Computed values

Zr2AuB2 in Cmmm | r2SCAN meta-GGA | plasma energy: 5.40 eV | Fermi velocity vF (rms): 5.77 ×10⁵ m/s | ρλ: 10.7 ×10⁻¹⁶ Ω m² | minimum unscreened plasma frequency: 4.25 eV | Drude plasma energy (maximum over directions): 6.00 eV | product of bulk resistivity and mean free path (ρ0λ) along the optimal axis: 9.44 ×10⁻¹⁶ Ω m²
ErAgS2 in I41md | r2SCAN meta-GGA | principal EFG component Vzz at the Ag site: 4.88 ×10²¹ V/m² | EFG asymmetry (Ag): 0.49
Rh5ZnGa4 in P4/mmm | r2SCAN meta-GGA | resistivity × MFP, worst axis: 23.5 ×10⁻¹⁶ Ω m²
SrSn3Br8 in R-3m | r²SCAN+rVV10 | conduction-band effective mass: 0.64 mₑ
La2Pd4Sn3Ge in P-4m2 | r2SCAN meta-GGA | average La Bader charge: 1.60 e | average Pd Bader charge: -0.87 e | average Sn Bader charge: 0.15 e | average Ge Bader charge: -0.16 e
Sr2YAlS5 in Cmc21 | HSE06 hybrid DFT | computed smallest direct gap: 3.30 eV | computed SOC-corrected band gap: 3.11 eV
Mn3PdO8 in R-3m | r²SCAN+U+rVV10 | B0: 80 GPa
CaCu4Si3 in P4/mmm | r2SCAN meta-GGA | B0: 111 GPa
Ca2Ir3AlSi4 in P-4m2 | r2SCAN meta-GGA | reflectivity (450 nm): 40 % | reflectivity (550 nm): 55 % | reflectivity (633 nm): 65 % | reflectivity (650 nm): 66 %
PbAs2O6 in P63/mcm | r2SCAN meta-GGA | principal EFG component Vzz at the Pb site: -17.1 ×10²¹ V/m² | EFG asymmetry (Pb): 0.00 | principal EFG component Vzz at the As site: 1.28 ×10²¹ V/m² | EFG asymmetry (As): 0.00 | magnitude of CQ(As): 9.66 MHz | highest pure quadrupole resonance frequency of arsenic: 4.83 MHz
Ti11Ni4 in P42/mnm | r2SCAN meta-GGA | magnetic moment: 0.00 μB/atom
Ba3SiS5 in Pnma | r²SCAN with spin–orbit coupling | valence-band spin-splitting energy: 0.00 meV | α (VB spin splitting): 0.00 eV Å | conduction-band spin splitting Δc: 0.00 meV | spin-splitting parameter α of the conduction band: 0.00 eV Å
Cu5P in C2/m | r2SCAN meta-GGA | ε2^inter(0.5 eV): 42 | ε2^inter(0.75 eV): 40 | ε2^inter(1 eV): 36 | ε2^inter(1.25 eV): 29 | ε2^inter(1.5 eV): 29 | ε2^inter(2 eV): 21
C10H20O2Si in P-1 | r²SCAN+rVV10 | conduction-band effective mass: 1.50 mₑ
Th7Ni3 in P63mc | r2SCAN meta-GGA | D(EF): 1.08 per eV per atom
KNaCeCl6 in P-31c | r²SCAN with spin–orbit coupling | valence-band spin-splitting energy: 0.00 meV | α (VB spin splitting): 0.00 eV Å | conduction-band spin splitting Δc: 0.00 meV | spin-splitting parameter α of the conduction band: 0.00 eV Å